Calculated properties

Compound & Case & Method & Remark & Result \\
\hline
silicon (100)-(2×1) with a single hydrogen on each dimer atom & etch step (*Si)2(*SiH)Si(OH) + HF(g) → (*Si)2SiF(OH) + *SiH2 (HF breaking the Si-Si dimer bond), surface area of 1.18 nm² per cell & ωB97M-V//r2SCAN+rVV10 with a CCSD(T) cluster correction & not checked against measurements & adsorption energy before reaction (negative if bound) -0.50 eV; reaction energy relative to the separated reactants -1.58 eV \\
alpha-cristobalite SiO₂ (101) surface bearing 4.9 F per square nanometre & ligand transfer F* + BCl3 → Cl* + BFCl2, which hands Cl to a top Si atom (originally bonded to 3 O and 1 F), surface area of 1.63 nm² per cell & rev-vdW-DF2//r2SCAN+rVV10 & not checked against measurements & adsorption energy before reaction (negative if bound) -0.27 eV; ΔE (separated reactants → separated products) -0.07 eV; E(adsorbed products) − E(separated reactants) -0.33 eV; desorption energy (E_des) of the gas-phase product 0.26 eV \\